With PBEsol, we obtain for RbKZnO₂ in I4mm a formation energy per atom of -1.3 eV per atom.
Calculations on Na2TeBr4I2 in C2/m with r2SCAN yield a formation energy per atom of -1.0 eV per atom.
Calculations on Zr₃VC₄ in Cmmm with r2SCAN yield a formation energy per atom of -0.8 eV per atom.
With PBEsol, we obtain for MgCd₂Se₂Te in Cm a formation energy per atom of -0.7 eV per atom.
With MACE-MPA-0 (machine-learned potential), we obtain for Be₂Si₂PSb₃ in C2 a formation energy per atom of 0.0 eV per atom.
Calculations on Co₄Ti₃Al in Im-3m with r2SCAN+rVV10 yield a formation energy per atom of -0.5 eV per atom.
Calculations on PbZn3TeSe2S in Pm with LDA yield a formation energy per atom of -0.5 eV per atom.
With PBEsol, we obtain for Cd₆Se₃Te₂S in P31m a formation energy per atom of -0.5 eV per atom.
Calculations on TaP₂ in C2/m with PBEsol yield a formation energy per atom of -0.8 eV per atom.
With LDA, we obtain for Sn4Cd2SeTe5 in P3m1 (remark: doubtful: it includes the strain energy of another functional's geometry) a formation energy per atom of -0.3 eV per atom.
Calculations on Al₇GaC₂O₈ in Cm with r2SCAN+D4 (remark: doubtful: it includes the strain energy of another functional's geometry) yield a formation energy per atom of -2.4 eV per atom.
With PET-OMat-S (machine-learned potential), we obtain for SrAg₂GeS₂Se₂ in C2 a formation energy per atom of -0.7 eV per atom.
With PBEsol, we obtain for BaSrPdPtH8 in Cm a formation energy per atom of -0.5 eV per atom.
With PBEsol+D3(BJ), we obtain for HgZn₅S₅Se in P3m1 (remark: doubtful: it includes the strain energy of another functional's geometry) a formation energy per atom of -0.7 eV per atom.
With PET-OMAD-S (machine-learned potential), we obtain for Ga₄PSb₃ in Amm2 a formation energy per atom of -0.1 eV per atom.
Calculations on Ti₃Si₅ in P-62m with PBEsol yield a formation energy per atom of -0.5 eV per atom.
Calculations on CaPd₃ZnAl in P2/m with r2SCAN+rVV10 yield a formation energy per atom of -0.7 eV per atom.
Calculations on AgAlSe₂ in P-4m2 with rSCAN (remark: doubtful: it includes the strain energy of another functional's geometry) yield a formation energy per atom of -0.7 eV per atom.
Calculations on Hf2TiGeC4 in P3m1 with MACE-MPA-0+D3(BJ) (machine-learned potential) (remark: doubtful: it relaxed to a cell whose proportions differ from the given one's by over 8%) yield a formation energy per atom of 0.0 eV per atom.
With HSE06, we obtain for FrRbAg₂Te₂ in P-3m1 a formation energy per atom of -0.8 eV per atom.
With PET-OMAD-S (machine-learned potential), we obtain for ZnIn₃AsSe₄ in P1 a formation energy per atom of -0.5 eV per atom.
Calculations on BaPtAu4 in Cmmm with r2SCAN+D3(BJ)-ATM yield a formation energy per atom of -0.5 eV per atom.
Calculations on V₃HfCN₃ in I4mm with PBEsol yield a formation energy per atom of -1.1 eV per atom.
With r2SCAN, we obtain for MoVSi2 in P2/m a formation energy per atom of -0.2 eV per atom.